Calculated properties

r2SCAN gives GaSb2Zr6 (P-62m, #189) a mean Bader basin volume (Zr) of 18.5 Å³, a mean Bader basin volume (Ga) of 23.7 Å³ and a mean Bader basin volume (Sb) of 31.7 Å³.
r2SCAN+rVV10 gives AgF12Nb2 (P-1, #2) an other spins edge below the valence band top of 0.13 eV and an other spins edge above the conduction band bottom of 3.17 eV.
r2SCAN+U predicts that MnCmTeO6 (C2/c) has a hole mass (at 15° from [10−1]) of 4.0 m_e, a hole mass (along b) of 7.9 m_e and a hole mass (at 20° from [101]) of 18 m_e.
r2SCAN predicts that Ca3In2N4 (C2/c, #15) has an energy above hull of 91 meV/atom, a cohesive energy of 3.98 eV/atom and a density of 4.78 g/cm³.
r2SCAN gives Mo2NiPt (Pmmn, #59) a wavelength (dip in reflectance) of 620 nm and a reflectance (dip in reflectance) of 59 %.
r2SCAN predicts that PdYZn (C2/m, #12) has a colour CIELAB (L*) of 81, a colour CIELAB (a*) of 4, a colour CIELAB (b*) of 14 and a colour CIELAB (C*) of 14.
r2SCAN predicts that CdEuO7P2 (P-1, #2) has a site moments (Eu) of 6.73 μB.
r2SCAN+rVV10 predicts that C12H10Br3N3O2 (P-1, #2) has a mean Bader charge (C) of 0.33 e, a mean Bader charge (H) of 0.33 e, a mean Bader charge (O) of -1.22 e, a mean Bader charge (N) of -1.33 e and a mean Bader charge (Br) of -0.25 e.
r2SCAN gives Sc3Ag2Al4 (C2/m) a resistivity times mean free path along worst axis of 19.5 ×10⁻¹⁶ Ω m².
r2SCAN+rVV10 gives C20H20N4 (P-1, #2) a distance to the next valence band of 0.18 eV.
r2SCAN+U predicts that FLi5O4V (Cc, #9) has an electron density of states mass of 3.7 m_e, an effective density of conduction states at 300 K of 1.8e+20 per cm³, a distance to the next conduction band of its spin of 0.00 eV, a distance to the conduction bottom of the other spin of 0.73 eV, a hole mass of 27 m_e and a hole density of states mass of 16 m_e.
r2SCAN predicts that SrMgCu4 (F-43m) has a states at the Fermi level per eV per atom of its element (Sr 4d) of 1.37 and a states at the Fermi level per eV per atom of its element (Cu 3d) of 0.20.